Calculations on Co3Mn2S2 [R-3m] with LDA yield a density of states within about 0.2 eV of the Fermi level of 0.811 states/eV per atom, a spin polarisation near the Fermi level of 58.17 % and a largest spin moment on one atom of 3.369 μB.
With PW91, we obtain for theta-Ga2Cu a density of states within about 0.2 eV of the Fermi level of 0.357 states/eV per atom and a mean Fermi velocity of 10.29 10⁵ m/s.
With vdW-DF2, we obtain for HgPbSe2 [P4/mmm] a density of states within about 0.2 eV of the Fermi level of 0.322 states/eV per atom, a mean Fermi velocity of 4.304 10⁵ m/s, a shear modulus (Hill average) of 16.92 GPa, a Young's modulus (Hill average) of 44.31 GPa, an elastic constant C11 of 62.16 GPa and an elastic constant C12 of 33.69 GPa.
With LDA (VWN), we obtain for WN [P63mc] (+3% biaxial strain in the (0001) plane) a density of states within about 0.2 eV of the Fermi level of 0.748 states/eV per atom and a mean Fermi velocity of 3.548 10⁵ m/s.
With revPBE, we obtain for CaRu2P2 [I4/mmm] a density of states within about 0.2 eV of the Fermi level of 0.285 states/eV per atom.
With GGA-PBEsol, we obtain for LaMn2Ge2C [P4/mmm] a density of states within about 0.2 eV of the Fermi level of 0.698 states/eV per atom, a spin polarisation near the Fermi level of -11.50 % and a largest spin moment on one atom of 0.540 μB.
Calculations on ordered AlTe0.5Se0.5 [P4/mmm] with GGA-PBEsol (remark: doubtful) yield a density of states within about 0.2 eV of the Fermi level of 0.495 states/eV per atom and a mean Fermi velocity of 7.875 10⁵ m/s.
With LDA, we obtain for CeRu2Si2 [I4/mmm] a density of states within about 0.2 eV of the Fermi level of 1.222 states/eV per atom and a largest spin moment on one atom of 0.000 μB.